1. trigonal Hg3Zn5S6Se2 in P3m1, substitutional Ga impurity at the Hg site (Ga_Hg) (site 3 of 3), on 1 of 9 sublattice sites: PBEsol energy of substitution -0.34 eV
2. tetragonal ordered Sr0.75Ca0.25F2 in I4/mmm, substitutional Na impurity at the Ca site (Na_Ca), on 1 of 4 sublattice sites: HSE06 energy of substitution 8.34 eV
3. rhombohedral Ba2LaRuO6 in R-3, substitutional Rb impurity at the Ba site (Rb_Ba), on 1 of 6 sublattice sites: r2SCAN (remark: not the ground state) energy of substitution 3.91 eV
4. orthorhombic CuAlSeTe in I2_12_12_1, substitutional Sb impurity at the Se site (Sb_Se), on 1 of 8 sublattice sites: vdW-DF3-opt2 (remark: doubtful: it includes the strain energy of another functional's geometry) energy of substitution 1.69 eV
5. rhombohedral La3BiO in R-3m, substitutional C impurity at the O site (C_O), on 1 of 7 sublattice sites: SevenNet-l3i5 (machine-learned potential) energy of substitution 4.35 eV
6. tetragonal zinc orthotitanate, substitutional Ga impurity at the Ti site (Ga_Ti), on 1 of 4 sublattice sites: PBEsol energy of substitution 5.20 eV
7. tetragonal Ti2NbZn3 in P4/mmm, substitutional Zr impurity at the Ti site (Zr_Ti), on 1 of 8 sublattice sites: PBEsol energy of substitution 0.03 eV
8. monoclinic Ga2Al4N3P3 in Cm, substitutional Fe impurity at the Ga site (Fe_Ga) (4-fold site), on 1 of 4 sublattice sites: HSE06 (remark: doubtful: it includes the strain energy of another functional's geometry) energy of substitution 0.95 eV
9. orthorhombic vanadium monoselenide (VSe) in Cmcm, substitutional Pt impurity at the vanadium site (Pt_V), on 1 of 16 sublattice sites: r2SCAN+D3(BJ) (remark: doubtful: it includes the strain energy of another functional's geometry) energy of substitution 2.90 eV
10. tetragonal Sc2VO5 in I-4, substitutional Nb impurity at the vanadium site (Nb_V) (4-fold site), on 1 of 5 sublattice sites: r2SCAN (remark: doubtful) energy of substitution -0.57 eV
11. cubic AuCu4Sn in F-43m, substitutional Ga impurity at the Sn site (Ga_Sn), on 1 of 4 sublattice sites: r2SCAN-L (remark: doubtful: it includes the strain energy of another functional's geometry) energy of substitution -0.01 eV
12. tetragonal CaAgAl6 in P4/mmm, substitutional Ge impurity at the Al site (Ge_Al) (4-fold site), on 1 of 24 sublattice sites: PBEsol energy of substitution 0.28 eV
13. hexagonal SrPt6Ga4 in P-6m2, substitutional Pb impurity at the Ga site (Pb_Ga) (9-fold site), on 1 of 12 sublattice sites: HSE06 (remark: doubtful: it includes the strain energy of another functional's geometry) energy of substitution 2.44 eV
14. SnGe5C2 in Cm, P substituting for C (next to 4 Ge), 1 in 8: MACE-MPA-0 (machine-learned potential) energy of substitution -1.73 eV
15. triclinic BaH2SiP4O14 in P-1, substitutional Ge impurity at the P site (Ge_P) (site 2 of 2), on 1 of 8 sublattice sites: optB88-vdW (remark: doubtful: it includes the strain energy of another functional's geometry) energy of substitution 4.97 eV
16. A15 triniobium aluminide in Pm-3n, substitutional Fe impurity at the Nb site (Fe_Nb), on 1 of 24 sublattice sites: PBEsol energy of substitution 0.21 eV
17. orthorhombic ordered PbS0.75Se0.25 in Cmmm, substitutional Sn impurity at the Pb site (Sn_Pb) (next to 5 S and 1 Se), on 1 of 16 sublattice sites: r2SCAN energy of substitution 0.61 eV
18. rhombohedral IrPd3Al4 in R3, substitutional Pt impurity at the Ir site (Pt_Ir), on 1 of 4 sublattice sites: PBEsol energy of substitution -0.64 eV
19. trigonal Pd2AuSnSb in P3m1, substitutional Ga impurity at the Sn site (Ga_Sn), on 1 of 6 sublattice sites: r2SCAN+rVV10+SOC (remark: doubtful: it includes the strain energy of another functional's geometry) energy of substitution -0.46 eV
20. rhombohedral In2Al5P3As4 in R3m, substitutional Te impurity at the P site (Te_P) (next to 4 Al), on 1 of 9 sublattice sites: HSE06 (remark: doubtful: it includes the strain energy of another functional's geometry) energy of substitution 1.47 eV
21. hexagonal Hf10In3Sb3 in P-62m, substitutional Sn impurity at the In site (Sn_In), on 1 of 6 sublattice sites: PBEsol energy of substitution -0.61 eV
22. hexagonal Y5Sb3 in P6_3/mcm, substitutional Pb impurity at the Sb site (Pb_Sb), on 1 of 12 sublattice sites: PBEsol energy of substitution 1.08 eV
23. trigonal Sc5AlN6 in P-3m1, substitutional Hf impurity at the Sc site (Hf_Sc) (site 3 of 3), on 1 of 20 sublattice sites: vdW-DF3-opt1 (remark: doubtful: it includes the strain energy of another functional's geometry) energy of substitution -0.59 eV
24. trigonal CdHg2Zn3S6 in P3m1, substitutional Bi impurity at the Zn site (Bi_Zn) (site 1 of 3), on 1 of 12 sublattice sites: optB88-vdW (remark: doubtful: it includes the strain energy of another functional's geometry) energy of substitution 2.55 eV